Compound & Symmetry & Functional & net magnetization [μB/atom] \\
\hline
CuTi2Te4 & #227 & r2SCAN+rVV10 & 0.15 \\